{"compound": "amorphous InGaZnO4 (cooled at 270 K/ps)", "system": "Ga atom (bonded to 5 O at 1.82 to 2.15 Å), defect-free, quenched sample 6", "method": "LAK on r2SCAN geometries", "remark": "such values missed their lab check; a learned potential made the glass", "⁷¹Ga quadrupole coupling C_Q (eQV_zz/h) [MHz]": -17.6}